Within PBE+D3(BJ), a freestanding sheet of Fe1 P1 Se3 (R-3) (3 layers thick) (remark: doubtful) is found to have an energy of cleavage of 0.44 J m-2.
Hg3ZnSe2Te2 (Pm) was studied in GGA-PBEsol, where its average bond length from Te to its 4 closest atoms equals 2.759 Å.
Within DFT-LDA, the (110) surface of L10 NiPt (P4/mmm) (3.8 Å film) (remark: doubtful: it includes the strain energy of another functional's geometry) is found to have a surface formation energy of 2.93 J m-2.
Within GGA-PBEsol, YLuSc2O6 (R3) is found to have a C44 of 76.06 GPa, a Poisson's ratio (Voigt–Reuss–Hill average) of 0.308, a speed of sound (longitudinal, polycrystalline) of 6.728 km s⁻¹, a transverse elastic wave velocity in the polycrystal of 3.546 km s⁻¹ and a θD from elastic constants of 506.0 K.
Within r²SCAN, Zr substituting for Y in elpasolite Rb2NaYF6 (Fm-3m) (1 in 4) (remark: doubtful) is found to have a volumetric strain based on volume per atom of -0.758 %.
The (11-20) facet of Ag1 As2 Pt1 Sr2 (P-6m2) (4.3 Å thick) was studied in GGA-PBEsol, where its mean nearest-neighbour (NN) spacing equals 2.640 Å, its separation of the film's two opposite outermost atomic planes equals 2.957 Å and its minimum atomic pair distance r_min equals 2.390 Å.
A (001) thin film of vanadium disilicide (around 10 angstroms thick, outermost vanadium swapped out for hafnium) was studied in RPBE, where its work function Φ equals 2.61 eV.
Within SevenNet-l3i5 (machine-learned potential), B2NP (R3m) (remark: doubtful: it relaxed to a cell whose proportions differ from the given one's by over 8%) is found to have a V/N of 8.1 Å³/atom.
Within r²SCAN, the (110) facet of L10 NiCu (14.2 Å thick) (remark: doubtful: it includes the strain energy of another functional's geometry) is found to have a surface formation energy of 2.15 J m-2.
Within GGA-PBE, the (0001) facet of Cr1 N3 Sr3 (P63/m) (7.9 Å thick) (remark: doubtful) is found to have a mean nearest-neighbour (NN) spacing of 2.120 Å, a separation of the film's two opposite outermost atomic planes of 5.159 Å and a minimum atomic pair distance r_min of 1.726 Å.
The (110) facet of rock-salt lead selenide (Fm-3m) (4.4 Å thick) was studied in revTPSS (remark: doubtful: it includes the strain energy of another functional's geometry), where its surface formation energy equals 0.24 J m-2.
Within GGA-PBEsol, Ge1 Hf1 N8 Si2 Sn2 (Pm) (remark: doubtful: the cell and its end members may not have kept one structure) is found to have an excess enthalpy over a mechanical mixture of Pm Sn3GeSi2N8 and Pm Hf3GeSi2N8 of 3.514 meV atom⁻¹.
Within EAM (force field), Co1 Fe4 Pt5 (P4/mmm) is found to have a V/N of 12.8 Å³/atom.
Within MACE-MPA-0 (machine-learned potential), As1 K2 O6 Ta1 (Fm-3m) is found to have a shear modulus (VRH average) of 122.6 GPa and a Young's modulus (Voigt–Reuss–Hill average) of 293.4 GPa.
Within GGA-PBEsol, the (100) facet of Pb3 Se2 Sn1 Te2 (C2/m) (14.4 Å thick) is found to have an ionisation energy of 3.98 eV.
The (110) facet of calcium hydride fluoride (F-43m) (7.6 Å thick) was studied in PBE+D3(BJ), where its ionisation energy equals 5.06 eV.